DFT results

| formula | system | functional | remark | surface density of contacts between the film's Al and the electrode's N [per nm²] | minimum distance between Al in the film and N in the electrode [angstrom] | mean interfacial bond length between film Al and electrode N [angstrom] | surface density of contacts between the film's N and the electrode's Nb [per nm²] | minimum distance between N in the film and Nb in the electrode [angstrom] | mean interfacial bond length between film N and electrode Nb [angstrom] |
|---|---|---|---|---|---|---|---|---|---|
| zero-bias junction of w-Al0.86B0.14N(0001) with Nb-terminated NbN(111) on both sides | 8 cation planes thick, ordered alloy with zigzag chains of the rarer cation, rock-salt NbN strained to fit the film, single domain, at the interface that the polarization points toward | r2SCAN+rVV10 | not checked against measurements; an electrode reconstructed; an interface reacted; the film reconstructed here | 3.6 | 1.98 | 2.04 | 5.4 | 2.05 | 2.17 |